Compound & Symmetry & Case & Theory & Remark & Result \\
\hline
Sr2Cu2Zn & C2/m & - & r2SCAN & - & atomic volume 25 Å³ per atom \\
CoIn2 (010) surface & Fddd & 9.4 Å thin film & HSE06 & doubtful & work function Φ 3.9 eV \\
RuCo2PtAl4 & R-3m & - & HSE06 & - & D(E) averaged from about 0.4 eV below to about 0.4 eV above EF 0.306 states/eV per atom \\
Co2AuCu3Sn6 (11-20) surface & P312 & 10.6 Å thin film & LDA & - & work function Φ 4.6 eV \\
Zn3S2Te (010) surface & Imm2 & 11.9 Å thin film & LDA & doubtful: it includes the strain energy of another functional's geometry & surface formation energy 0.6 J m-2 \\
InGa5P6 & Pmm2 & Al incorporated on the Ga sublattice (site 1 of 3), Al doping level: 5% & DD-PBE0+SOC & doubtful: differences from other cells or methods may come from unequal k-meshes, smearings or other settings & calculated largest energy gap near the Fermi level 2.041 eV; calculated E_LUMO − E_HOMO 2.041 eV \\
ordered Hf3.5Zr0.5N3 & Pm & neutral O interstitial, 28-atom supercell & r²SCAN-L & - & D(E) averaged from about 0.4 eV below to about 0.4 eV above EF 0.330 states/eV per atom \\
Zr2TiMo3N6 & P312 & neutral Mo vacancy (site 1 of 3), 36-atom cell & r²SCAN-L & - & D(E) averaged from about 0.4 eV below to about 0.4 eV above EF 0.337 states/eV per atom \\